Formula, Case, Theory, Remark, Harmonic wavenumber [cm-1]
(101)-oriented alpha-cristobalite SiO₂ with 4.9 Q3 Si-OH surface sites per nm², "band of the O-C stretch of CH3 bonded to O (the 2nd highest in wavenumber of 3 such; one mode per cell) at the reacting site before the step O-Hf(OMe)3* + H2O → O-Hf(OH)(OMe)2* + MeOH (earlier: Hf(OMe)4 monomer binds at O-H and loses OMe as MeOH), 1.6 nm² surface cell", r²SCAN+rVV10, such values missed their lab check in r2SCAN+rVV10, 1108